Simulation summary

PdAl2 (No. 225), platinum substituting for palladium, Pt doping level: 25% / LDA+SOC (remark: doubtful) / density of electronic states g(E) within roughly 0.4 eV on either side of the Fermi level: 0.327 states/eV per atom
A15 W, aluminum substitutional (12-fold site), 1/32 substitution / SG4 / density of electronic states g(E) within roughly 0.4 eV on either side of the Fermi level: 0.460 states/eV per atom
Mn (No. 194), nickel substitutional (site 1 of 2), Ni doping level: 16.7% / TM (remark: doubtful: the average over energy may be far from the value at the Fermi level itself, and can even change the other way) / density of electronic states g(E) within roughly 0.4 eV on either side of the Fermi level: 1.387 states/eV per atom
Mg6LaCu2 (P4/mmm), Cd substituting for Mg (site 2 of 3), 1 in 24 / DFT-HSE06 / density of electronic states g(E) within roughly 0.4 eV on either side of the Fermi level: 0.444 states/eV per atom
LaYP2 (No. 166), selenium substituting for phosphorus, Se doping level: 25% / optB88-vdW / density of electronic states g(E) within roughly 0.4 eV on either side of the Fermi level: 0.261 states/eV per atom
PdCuZnAl (No. 99) / DFT-PBEsol / density of electronic states g(E) within roughly 0.4 eV on either side of the Fermi level: 0.274 states/eV per atom
Y2Fe2CSi2 (No. 12), gallium substituting for silicon, 1/8 substitution / DFT-HSE06 / density of electronic states g(E) within roughly 0.4 eV on either side of the Fermi level: 0.290 states/eV per atom
ordered CaNbSn0.75Ge0.25 (No. 38) / DFT-PBEsol / density of electronic states g(E) within roughly 0.4 eV on either side of the Fermi level: 0.610 states/eV per atom / ω_max(Γ) of the simulation cell: 239.7 cm^-1 / energy of mixing ΔE_mix (reference states: CaNbGe and CaNbSn, both in space group I4/mmm): 9.259 meV atom⁻¹
Si11C (No. 115), neutral carbon interstitial, 48 atoms/cell / DFT-HSE06 / density of electronic states g(E) within roughly 0.4 eV on either side of the Fermi level: 0.054 states/eV per atom
Mo4Co3 (Cmmm), neutral C interstitial, 28-atom cell / r2SCAN+rVV10 / density of electronic states g(E) within roughly 0.4 eV on either side of the Fermi level: 0.892 states/eV per atom
Mn7P4 (P-6m2) / DFT-PBEsol / density of electronic states g(E) within roughly 0.4 eV on either side of the Fermi level: 0.831 states/eV per atom / spin polarization near the Fermi level: 1.03 % / maximum site-projected spin moment: 3.410 μB
Ca5YAg3 (No. 38) / DFT (LDA) / density of electronic states g(E) within roughly 0.4 eV on either side of the Fermi level: 0.932 states/eV per atom
ErCo2Si2 (No. 139) / MS0 (remark: doubtful: the cells may be in different spin or electronic states, so their differences needn't come from the stated change) / density of electronic states g(E) within roughly 0.4 eV on either side of the Fermi level: 0.888 states/eV per atom / spin polarization near the Fermi level: -60.88 % / maximum site-projected spin moment: 2.673 μB
Ta9VMo6 (No. 8), small pair separation / DFT (LDA) / density of electronic states g(E) within roughly 0.4 eV on either side of the Fermi level: 0.921 states/eV per atom
ordered Sn0.25Ge0.75 (No. 166), neutral antisite tin on the germanium sublattice (site 3 of 3), 32 atoms/cell / AM05 / density of electronic states g(E) within roughly 0.4 eV on either side of the Fermi level: 0.070 states/eV per atom
Sc2MoAl3 (No. 166) / GAM / density of electronic states g(E) within roughly 0.4 eV on either side of the Fermi level: 0.735 states/eV per atom
ordered TaW0.5Mo0.5S4 (No. 187) / DFT (LDA) / density of electronic states g(E) within roughly 0.4 eV on either side of the Fermi level: 0.342 states/eV per atom
Ba2LaHfO6 (No. 12), zirconium substituting for hafnium, 1/4 substitution / r2SCAN+D3(BJ)-ATM+SOC / density of electronic states g(E) within roughly 0.4 eV on either side of the Fermi level: 0.843 states/eV per atom
YFe2Ge2 (No. 139), arsenic substituting for germanium, As doping level: 10% / DFT-r2SCAN / density of electronic states g(E) within roughly 0.4 eV on either side of the Fermi level: 0.709 states/eV per atom / spin polarization near the Fermi level: -40.09 % / maximum site-projected spin moment: 2.368 μB
delafossite PdCoO2, lutetium substituting for palladium, 1/7 substitution / r2SCAN+SOC / density of electronic states g(E) within roughly 0.4 eV on either side of the Fermi level: 0.213 states/eV per atom
CaRh2B2 (Fddd), neutral B vacancy, 30-atom cell / optB88-vdW / density of electronic states g(E) within roughly 0.4 eV on either side of the Fermi level: 0.254 states/eV per atom
A15 Mo3Ge / HISS / density of electronic states g(E) within roughly 0.4 eV on either side of the Fermi level: 0.374 states/eV per atom
Nb3N2 (No. 167), neutral interstitial hydrogen, 40 atoms/cell / DFT-r2SCAN / density of electronic states g(E) within roughly 0.4 eV on either side of the Fermi level: 0.440 states/eV per atom
Ti3W3Al2C4 (P3m1), neutral C vacancy (site 4 of 4), 48-atom cell / r2SCAN+SOC / density of electronic states g(E) within roughly 0.4 eV on either side of the Fermi level: 0.480 states/eV per atom